{"formula": "CuGe2P3", "sg": "Cc, no. 9", "xc": "r²SCAN", "volume [Å³ per atom]": 19.1}